formula; space group; system; theory; ΔE vs. the undeformed cell [meV atom⁻¹]; mean in-plane stress σ∥ (positive = tensile) [GPa]
GeO6Si2; C2; +1.5% biaxial strain parallel to (001); PET-MAD-S 1.6 (machine-learned potential); 1.475; 1.203